{"compound": "second intermediate in the aqueous cleavage of the Si-O bond of Si(OSi(OH)3)F2-OSi(OH)3 (a cluster model of SiO2) by HF2⁻", "system": "3 further explicit waters, etchant at 1 mol/L, associative path; at this point: adduct", "method": "B3LYP-D4/C-PCM", "Si-O distance (bond to the leaving group) [Å]": 1.817}
{"compound": "TS3 for H2O-mediated Si-O bond rupture in Si(OSiH3)(OH)2-OSiH3, a cluster representing SiO2, in aqueous solution", "system": "2 further explicit waters, in pure water, associative path; at this point: Si-O breaks and 2 H transfers", "method": "B3LYP-D4/C-PCM", "Si-O distance (bond to the leaving group) [Å]": 1.802, "magnitude of the imaginary frequency [cm-1]": 578}